Simulation summary

| crystal | symmetry | case | theory | result |
|---|---|---|---|---|
| BaBiBrCa | R$\bar{3}$m | at the lattice parameters of BaCaSbBr | HSE06 | calculated smallest direct gap 2.571 eV; hole mass (harmonic mean over directions) 1.475 m_e |
| F$_{6}$SnZn | R$\bar{3}$ | - | DD-RSH-CAM | calculated smallest direct gap 10.30 eV |